Zr₂TiPt [No. 123] / HSE06 / calculated band gap: 0.00 eV
In₂N [No. 141], on the lattice of Sc2N / r²SCAN / calculated band gap: 0.00 eV
Cu₂B₂S₃Se [No. 5], +2% biaxial strain in the (001) plane, other dimensions held / r²SCAN / static dielectric constant: 9.6
Mg4ZnO5 [I4/m], +1.5% biaxial strain in the (100) plane / r²SCAN / lattice constant c: 4.272 Å / density: 4.227 g/cm³ / mean distance to the nearest neighbour: 2.082 Å / shortest distance from Zn to its first shell of neighbours: 2.116 Å / longest distance from Zn to its first shell of neighbours: 2.175 Å / strain normal to the (100) plane: -0.960 %
BaCa₂La [No. 123] / r²SCAN / volume: 46.6 Å³/atom
FrAu₂CuTe₂ [No. 12] / TASK / mean electron effective mass: 0.30 m_e
V5Pd [Cmmm] / optB86b-vdW / density of states within about 0.2 eV of the Fermi level: 0.928 states/eV per atom
Ir₂CuAl [No. 225] / LDA (remark: without LO-TO splitting) / highest zone-center phonon frequency: 333 cm-1